Simulation summary

Within r2SCAN, a Ga atom (bonded to 4 O; 3.64 Å from the defect) at an O vacancy holding one H (charge +1; as H on metal; the missing O was bonded to 2 In and 2 Zn; nearest metals Zn at 1.7 Å, Zn at 2.0 Å, In at 2.1 Å, In at 3.0 Å and In at 3.5 Å) in a-InGaZnO4 obtained at a quenching rate of 270 K ps⁻¹ (remark: not checked against measurements; a learned potential made the glass; without the cell's charged background, about 0.2 eV higher per unit of positive charge; with the core hole its sign may differ) is found to have an initial-state Ga 1s core-level shift (CLS) from the mean Ga binding energy in the defect-free film of -0.14 eV and a defect-induced initial-state shift in the Ga 1s binding energy of the same atom of 0.00 eV.
A Ga atom (with a share of the trapped electrons; neighbours O at 1.88, 1.90 and 1.98 Å; nearest metal Ga at 2.57 Å; 1.41 Å from the defect) at an O vacancy (charge 0; the missing O was bonded to 3 Ga; nearest metals Ga at 1.4 Å, Ga at 1.7 Å, Ga at 1.9 Å, Zn at 3.5 Å and Zn at 3.5 Å) in amorphous In-Ga-Zn oxide (In:Ga:Zn = 1:3:2) was studied in r2SCAN (remark: not checked against measurements; a learned potential made the glass; with the core hole its sign may differ), where its initial-state Ga 1s core-level shift (CLS) from the mean Ga binding energy in the defect-free film equals 0.36 eV and its defect-induced initial-state shift in the Ga 1s binding energy of the same atom equals 0.27 eV.
A Ga atom (bonded to 5 O; 3.94 Å from the defect) at an O vacancy holding two H (charge +2; as one H on metal and a hydroxyl; the missing O was bonded to 3 Ga; nearest metals Ga at 1.8 Å, Ga at 1.9 Å, Ga at 2.4 Å, Ga at 3.1 Å and Ga at 3.5 Å) in amorphous Ga2O3 was studied in r2SCAN (remark: not checked against measurements; a learned potential made the glass; without the cell's charged background, about 0.2 eV higher per unit of positive charge; with the core hole its sign may differ), where its initial-state Ga 1s core-level shift (CLS) from the mean Ga binding energy in the defect-free film equals 0.85 eV and its defect-induced initial-state shift in the Ga 1s binding energy of the same atom equals -0.07 eV.
A Ga atom (bonded to 5 O; 3.30 Å from the defect) at interstitial H (charge -1; as H on metal; nearest metals In at 1.8 Å, Ga at 2.1 Å, In at 2.3 Å, Ga at 3.3 Å and In at 3.4 Å) in amorphous indium-gallium oxide (1:1 In:Ga) was studied in r2SCAN (remark: not checked against measurements; a learned potential made the glass; usually not the lowest form at this charge; without the cell's charged background, about 0.2 eV higher per unit of positive charge; with the core hole its sign may differ), where its initial-state Ga 1s core-level shift (CLS) from the mean Ga binding energy in the defect-free film equals -0.20 eV and its defect-induced initial-state shift in the Ga 1s binding energy of the same atom equals -0.16 eV.
Within r2SCAN, a Ga atom (bonded to 4 O; 3.22 Å from the defect) at an O vacancy holding one H (charge -1; as H on metal; the missing O was bonded to 2 Ga and 1 Zn; nearest metals Ga at 1.7 Å, Ga at 1.9 Å, Zn at 2.4 Å, Ga at 2.6 Å and Ga at 3.7 Å) in amorphous In-Ga-Zn oxide (In:Ga:Zn = 2:1:1) (remark: not checked against measurements; a learned potential made the glass; the structure isn't a minimum in HSE06; metals trap two of the electrons, and in HSE06 such forms are almost never as stable as charge +1; without the cell's charged background, about 0.2 eV higher per unit of positive charge; with the core hole its sign may differ) is found to have an initial-state Ga 1s core-level shift (CLS) from the mean Ga binding energy in the defect-free film of -0.05 eV and a defect-induced initial-state shift in the Ga 1s binding energy of the same atom of -0.03 eV.